First-principles data

Formula, Symmetry, System, Functional, Remark, Result, measured
In2GaAs2Sb, "Cm, No. 8", "(010) surface plane, 6.4 Å thick layer", PET-OMat-S+D3(BJ) (machine-learned potential), -, γ_surf 0.63 J/m^2, -
InAlAsSb, "R3m, No. 160", "neutral As vacancy (VAs), 28-atom simulation cell", r2SCAN, -, "near-Fermi-level density of states (DOS, window half-width ≈ 0.4 eV) 0.355 states/eV per atom", -
YSc3AlN5, "Cm, No. 8", -, PBEsol, -, formation energy referenced to the C2/m phases of YSc4N5 and YAl4N5 51.03 meV/atom, -
In2BrI, Amm2, "sheet, 3 layers", LDA, -, cleaving energy 0.45 J/m^2, -
4H-carborundum, -, -, r2SCAN, -, calculated electronic band gap 2.60 eV, "band gap = 3.2 eV (4H, indirect)"
Ge2Si, "C2/m, No. 12", "substitutional Al on the Si site (AlSi), 8.33% Al substitution", PBEsol, -, a 13.13 Å; b-axis length 3.964 Å; c 5.628 Å; mean dopant–neighbour distance over the 4 closest atoms 2.443 Å; ΔV_atom/V_atom 0.673 %, -
Cd2AsBr, P3m1, "(11-20) surface, 6.7 Å film", PBEsol, -, EA 4.20 eV, -
Ga3AlN4, "Cm, No. 8", "(010) surface plane, 4.8 Å thick layer", HSE06@PBE, -, EA 3.82 eV, -
CoCuAl, "I4mm, No. 107", -, LDA, doubtful: it includes the strain energy of another functional's geometry, formation energy from the elements -0.25 eV atom⁻¹, -
rutile (titanium(IV) oxide), -, "(110) surface plane, 6.4 Å thick layer", HSE06, -, calculated Eg (direct) 4.121 eV, "bulk TiO2 (rutile, P42/mnm): smallest direct gap = 3.2 eV"
WTiMoS6, "P3m1, No. 156", -, optB88-vdW, -, "near-Fermi-level density of states (DOS, window half-width ≈ 0.4 eV) 0.207 states/eV per atom", -
FeNiB2, "Amm2, No. 38", "(010) surface plane, 4.3 Å thick layer", PBEsol, -, vacuum work function 4.83 eV, -
Ti2Mo2CN, "Imm2, No. 44", -, PBE, -, average volume per atom 12.7 Å3/atom, -
Mg3Zn2O5, "Immm, No. 71", "(010) surface plane, 8.6 Å thick layer", SevenNet-0+D3(BJ) (machine-learned potential), -, γ_surf 1.18 J/m^2, -
Ga3Al2As5, "Cm, No. 8", "(010) surface plane, 4.0 Å thick layer", PBEsol, -, EA 3.77 eV, -
L12 Fe3Ga, -, "(111) surface plane, 4.2 Å thick layer", PET-OMat-S (machine-learned potential), -, γ_surf 1.78 J/m^2, -